crystal, case, functional, remark, result
"CaTiO3 in the perovskite structure with 1 Sr and 1 Hf substituting for Ca and Ti, respectively, per 8 f.u.", "single SQS, zero stress, space group P1, pseudocubic axes with a ≤ b ≤ c", DFT-LDA, "the same calculation in r2SCAN+rVV10 missed its lab check; the perovskite cell's tilts and polarity may come from its cation order; the cell is polar, so this may be a frozen ferroelectric's response", soft-mode frequency along a 57 cm-1; soft-mode frequency along b 57 cm-1; soft-mode frequency along c 105 cm-1; soft-mode share of the ionic permittivity along a 0.30; soft-mode share of the ionic permittivity along b 0.18; soft-mode share of the ionic permittivity along c 0.18
"cleavage of hydrogen from surface-bound CH2, with CH and H both staying adsorbed, on Ni2Al3(10-11) terminated by aluminum", -, harmonic transition-state theory on rev-vdW-DF2, this method missed its lab check on barriers, "log10 of the forward rate constant in s⁻¹ (200 °C) 1.4; log10 of the forward rate constant in s⁻¹ (300 °C) 3.5; log10 of the forward rate constant in s⁻¹ (400 °C) 4.9; log10 of the backward rate constant in s⁻¹ (300 °C, per site at unit coverages) -2.6"